DFT results

CH3CH2I adsorbed on O-precovered Ru(0001) with 9.8 O atoms per nm², supercell area of 1.02 nm² by rev-vdW-DF2 → shortest interfacial I–Ru bond, adsorbate I to surface Ru 2.77 Å, r_max(C–H), adsorbate-internal bonds 1.10 Å, intramolecular C–C bond length of the adsorbed species 1.51 Å, C-I bond length of the adsorbed species 2.21 Å
diamond(111), with one H on each top C atom, after adsorbing 2.3 O per nm², reaction 1/2 O2(g) → O(surface), 0.88 nm² supercell by r2SCAN+rVV10 (remark: this method missed its lab check on metals) → ΔEr averaged over coverage from 0 to this value -1.72 eV, mean energy change of the reaction on going from 1.1 nm⁻² to this coverage -1.79 eV
low-cristobalite SiO2(101) (single-silanol coverage: 4.9 nm⁻²), band of the Si-O stretch of OH bonded to Si (one mode per cell) at the reacting site after the step O-Hf(C5H5)(NMe2)(OH)* + H2O → O-Hf(C5H5)(OH)2* + HNMe2 (earlier: HfCp(NMe2)3 binds at O-H and loses NMe2 as HNMe2, then H2O replaces the grafted group's NMe2 with OH, releasing HNMe2), 1.6 nm² surface cell by DFT (PBEsol) (remark: the product may have lower forms) → mean bond distance of the stretching bonds 1.626 Å
all-amorphous Al2O3-on-InGaZnO4 stack, O atom (bonded to 3 Al at 1.74 to 1.90 Å; 2.5 Å from the defect's centre; 5.1 Å into the amorphous Al2O3 from the interface) at an O vacancy (charge 0; 5.1 Å into the amorphous Al2O3 from the interface) in a stack by PBEsol ΔSCF on HSE06 geometries (remark: atoms' shifts narrowly missed their lab check; one small model of the interface) → O 1s binding energy shift relative to the average inside the defect-free amorphous Al2O3 -0.54 eV, oxygen 1s chemical shift excluding final-state screening, referred to the average photoemission line inside the amorphous Al2O3 film without the defect -0.28 eV, O 1s binding energy shift arising from final-state effects, relative to the average line inside the amorphous Al2O3 in the absence of the defect -0.26 eV
4H-SiC, Ga_Si-Mg_Si, 4H polytype, charge -1, spin 1, on the hexagonal site of Si and the quasi-cubic site of Si, about C1 symmetry, nucleus: C with 3 Si at 1.85 to 1.87 Å and 1 Mg at 2.16 Å, 3.53 Å from the atom with the most spin by r2SCAN on HSE06 geometries (remark: the ground state is unsure) → net spin within the atom's Voronoi cell 0.468 electrons
amorphous In-Zn oxide (In:Zn = 1:2), O atom (bonded to 1 In and 3 Zn; 2.93 Å from the defect) at an O vacancy holding one H (charge +1; as H on metal; the missing O was bonded to 2 In and 2 Zn; nearest metals Zn at 1.9 Å, In at 2.1 Å, In at 2.2 Å, Zn at 2.7 Å and Zn at 3.4 Å) by r2SCAN meta-GGA (remark: such values missed their lab check; a learned potential made the glass; includes a lasting rearrangement of the glass) → ¹⁷O quadrupolar coupling constant C_Q -2.09 MHz, ηQ 0.68
amorphous InGaZnO4 of low density (5.53 g/cm³), O atom (bonded to 3 Ga; to 4 Ga without the defect; 2.17 Å from the defect) at an O vacancy with one H 4.3 Å away (charge +1; as H on metal; the missing O was bonded to 3 Ga and 1 Zn; the metals nearest to the vacant site are Ga at 2.1 Å, Zn at 2.2 Å, Ga at 2.4 Å, Ga at 2.5 Å and Ga at 3.1 Å) by r2SCAN meta-GGA (remark: such values missed their lab check; a learned potential made the glass; the structure isn't a minimum in HSE06) → ¹⁷O quadrupolar coupling constant C_Q 6.16 MHz, ηQ 0.22
excess Mg atom in non-crystalline SrTiO3, charge: +2, configurational average over supercells by HSE06 on r2SCAN geometries (remark: not checked against measurements; a learned potential made the glass) → effective migration barrier over 10 Å, measured from the lowest site 2.11 eV
Co solute at the fcc Ir Σ3 (112)[1-10] STGB, substitutional (Ir replaced), solute loading 5.52 atoms per nm² by r2SCAN + Landauer transport (remark: this method missed its lab check on pure metals' clean boundaries; the functionals differ widely on the added resistance; what a magnetic solute adds depends strongly on the functional; may not be converged) → RA of the spin-up channel alone 1.60 fΩ m², spin-down RA product 1.48 fΩ m²
the reaction AlCpCl2* → AlCl2* + (Cp)* on Al-terminated NiAl(100) by optB88-vdW//rev-vdW-DF2 (remark: the same calculation in rev-vdW-DF2 missed its lab check; an adsorbate's ring lies on the surface, and has nearly left its metal) → activation energy (Ea) relative to the adsorbed reactant state 0.16 eV
amorphous La2Hf2O7, reaction Hf-O + H2 → Hf-H + H-O of one molecule with one Hf-O bond, at one 1.98 Å bond picked for a low transition state, with the attacked Hf bonded to 6 O, and the leaving O to 1 Hf and 2 La at angles of 106° and 128° to the bond by PBE0-D3(BJ) on r2SCAN+rVV10 geometries (remark: barely checked against measurements; a learned potential made the glass; other bonds change too; probably about 0.2 eV too low, to judge by coupled cluster on molecules; the search is unsure in glasses with a metal; the attacked bond doesn't fully break) → energy barrier relative to the most stable pre-reaction complex at the bond 0.55 eV
amorphous In-Ga-Zn oxide (In:Ga:Zn = 3:2:1), O atom (neighbours Zn at 1.86 Å (which has 4 O), In at 2.07 Å (5 O), In at 2.09 Å (5 O); 1.98 Å from the defect) at an O vacancy (charge +2; the missing O was bonded to 2 In, 1 Ga and 1 Zn; nearest metals In at 2.5 Å, Zn at 2.5 Å, In at 2.6 Å, Ga at 3.1 Å and Ga at 3.1 Å) by LAK on r2SCAN geometries (remark: such values missed their lab check; a learned potential made the glass) → ¹⁷O quadrupolar coupling constant C_Q 4.41 MHz, ηQ 0.34
outward diffusion of P at the Si-terminated CoSi2(111) surface, 2.0 P atoms/nm², from its most stable site up to 2.58 Å deep to that on the surface by rev-vdW-DF2 (remark: not checked against measurements; the thin clean slab is slightly more stable with its upper planes slid; metastable, as a structure with a displaced host atom lies over 1 eV lower; the saddle leads to a state with a displaced host atom; not the effective barrier, as the route passes a lower minimum that would trap the atom) → transition-state energy relative to the initial state, excluding zero-point energy 0.08 eV
COOH adsorbed on Mo(321) precovered with 2.7 CH2CHCH2 per nm², 1.11 nm² cell by RPBE//rev-vdW-DF2 (remark: the same calculation in rev-vdW-DF2 missed its lab check on clean surfaces) → ΔE_form with H2O, CH4 and H2 gases as the energy reference 1.66 eV, change in adsorption energy relative to the clean surface (positive = weaker binding) 0.44 eV
the reaction Cu(hfac)(cod)(g) + 2 Al(CH3CH(CH2)CH3)3(g) → CuAl2(s) + cod(g) + 3/5 CF2CCHCCF(g) + 11/10 CH3CH(CH3)CH3(g) + 49/10 CH3C(CH2)CH3(g) + 2 CO(g) + 21/5 HF(g), cod: 1,5-cyclooctadiene, hfac: hexafluoroacetylacetonate by optB88-vdW//rev-vdW-DF2 (remark: this method missed its lab check, putting depositions too far uphill) → electronic reaction energy ΔEr 5.76 eV, ΔrG at 200 °C, pi = 1 bar for every gas -3.14 eV, ΔrG at 300 °C, pi = 1 bar for every gas -4.85 eV, ΔrG at 400 °C, pi = 1 bar for every gas -6.55 eV
ZnSe, Li_Zn-V_Zn, charge -1, atom: Zn with 3 Se at 2.37 to 2.40 Å, 4.4 Å from the defect by r2SCAN meta-GGA → ground-state Bader charge of Zn 0.77 e, Δq_Bader(Zn) relative to the pristine bulk -0.03 e
Gd-substituted BaTiO3 perovskite (2 Gd replacing Ba, 1 Ba vacancy, 8-f.u. cell), most stable ordering found, relaxed to zero stress, space group P4mm, pc axes ordered a ≤ b ≤ c, single domain at 0 K, clamped lattice by DFT (PBEsol) (remark: the same calculation in r2SCAN+rVV10 missed its lab check; functionals give different forms of the perovskite cell; the cell is polar, so this may be a frozen ferroelectric's response) → large-signal εr (E ∥ b, ±1 MV/cm) 57.8, induced dipole moment per unit volume along b in a 1 MV/cm field 5.03 μC/cm², volumetric capacitive energy density at 1 MV cm⁻¹ along b 2.50 J/cm³
Zn2SnO4 (P4122) with Ce on 12.5% of the Sn sites (1.5×10²¹ cm⁻³), periodic array of neutral dopants, at the undoped r2SCAN lattice, no spin-orbit coupling by HSE06 on r2SCAN geometries (remark: this method missed its lab check) → calculated doped-minus-undoped band gap difference using the host-like band edges 0.191 eV
a-In-Zn-O (cation ratio In:Zn = 5:1), O atom (neighbours In at 2.08 Å (which has 4 O), In at 2.10 Å (5 O), In at 2.17 Å (6 O); 2.49 Å from the defect) at interstitial H (charge -1; as H on metal; nearest metals In at 1.8 Å, In at 1.9 Å, In at 2.1 Å, Zn at 3.1 Å and In at 3.4 Å) by r2SCAN ΔSCF (remark: not checked against measurements; a learned potential made the glass; the structure isn't a minimum in HSE06; usually not the lowest form at this charge; without the cell's charged background, about 0.2 eV higher per unit of positive charge) → O 1s core-level binding energy shift relative to the O average in the defect-free film -0.62 eV
cassiterite (SnO2), Tc_Sn, charge +1, spin 1, about C2h symmetry, nucleus: Sn with 6 O at 2.06 to 2.10 Å, 3.73 Å from the atom with the most spin, mean of 2 alike by HSE06 hybrid DFT → net spin within the atom's Voronoi cell 0.002 electrons, Ns↑ − Ns↓ in the atom's PAW sphere 0.001 electrons, p-projected spin magnetization within the atom's PAW sphere 0.001 electrons, d contribution to the site's PAW-sphere spin magnetisation 0.001 electrons
non-crystalline Ga2O3, O atom (bonded to 4 Ga; to 3 Ga without the defect; 3.07 Å from the defect) at an O vacancy with one H 2.5 Å away (charge -1; as H on metal; the missing O was bonded to 3 Ga; the metals nearest to the vacant site are Ga at 1.1 Å, Ga at 1.6 Å, Ga at 2.5 Å, Ga at 3.1 Å and Ga at 3.4 Å) by LAK on r2SCAN geometries (remark: such values missed their lab check; a learned potential made the glass; metals trap two of the electrons) → ¹⁷O quadrupolar coupling constant C_Q -2.21 MHz
ordered Hf0.5Zr0.5O2 (space group Pc), N_O-Y_Zr, atomically ordered alloy, global-minimum geometry for each charge state q by HSE06 hybrid DFT (remark: the supercell may bias an open shell's anisotropy; not checked against measurements) → ΔE_form at ε_vol = -1.5% (hydrostatic), q = +1, EF at VBM 230 meV, ΔE_form at ε_vol = +1.5% (hydrostatic), q = +1, EF at VBM -227 meV, formation enthalpy change of the defect in charge state +1 with -2% equibiaxial strain in the (001) plane, Fermi energy at the valence-band edge 399 meV, formation enthalpy change of the defect in charge state +1 with +2% equibiaxial strain in the (001) plane, Fermi energy at the valence-band edge -375 meV, formation energy relative to the unstrained crystal at -1% strain under [100] uniaxial stress, charge +1, Fermi energy at the valence band edge 16 meV, formation energy relative to the unstrained crystal at +1% strain under [100] uniaxial stress, charge +1, Fermi energy at the valence band edge -16 meV
BN (space group F-43m), C on B's site next to a vacancy of N, charge +1, spin 1/2, about C3v symmetry, nucleus: B with 4 N at 1.56 to 1.57 Å, 5.25 Å from the atom with the most spin, mean of 3 alike by PBEsol on HSE06 geometries → ¹¹B isotropic HFCC 2.74 MHz, b(¹¹B) (A∥ = a + 2b) 0.55 MHz, CQ(¹¹B) 0.24 MHz, net spin within the atom's Voronoi cell 0.004 electrons
noncentrosymmetric orthorhombic Pca2₁ polymorph of ZrO2, (011) film biaxially strained by +3%, P reversal in 32 f.u., lowest path found, path unconstrained by r2SCAN meta-GGA (remark: not checked against measurements; the path passes a structure below both polar states) → polarization switching barrier 23.0 meV per formula unit